First-principles data

With r2SCAN meta-GGA, we obtain for the Fe-P pair (Fe$_\text{Ga}$–P$_\text{N}$) in gallium nitride (charge -1, Cs symmetry, atom: the defect's P, with 3 Ga and 1 Fe as neighbours) an on-site force constant (stiffest axis, with all other atoms held) of 21.2 eV/Å², an on-site force constant (middle axis, with all other atoms held) of 20.6 eV/Å² and an on-site force constant (softest axis, with all other atoms held) of 19.1 eV/Å².

Calculations on an Al dopant on a Si site (Al$_\text{Si}$) in 4H-silicon carbide (P6$_3$mc) (4H polytype, charge -1, C3v symmetry, atom: the defect's Al, with 4 C as neighbours) with r2SCAN meta-GGA yield an on-site force constant (stiffest axis, with all other atoms held) of 20.4 eV/Å², an on-site force constant (middle axis, with all other atoms held) of 20.3 eV/Å² and an on-site force constant (softest axis, with all other atoms held) of 20.0 eV/Å².

Calculations on the Na-O pair (Na$_\text{Ca}$–O$_\text{F}$) in calcium fluoride (Fm$\bar{3}$m) (charge +2, Cs symmetry, atom: the defect's Na, with 5 F and 1 O as neighbours) with r2SCAN meta-GGA (remark: the structure may be metastable in r2SCAN; the structure changed as it relaxed) yield an on-site force constant (stiffest axis, with all other atoms held) of 7.80 eV/Å², an on-site force constant (middle axis, with all other atoms held) of 6.92 eV/Å² and an on-site force constant (softest axis, with all other atoms held) of 5.09 eV/Å².

Calculations on C on O's site next to a vacancy of O in α-Al2O3 (R-3c) (charge -1, C1 symmetry, atom: the defect's C, with 4 Al as neighbours) with r2SCAN meta-GGA yield an on-site force constant (stiffest axis, with all other atoms held) of 42.6 eV/Å², an on-site force constant (middle axis, with all other atoms held) of 29.2 eV/Å² and an on-site force constant (softest axis, with all other atoms held) of 15.2 eV/Å².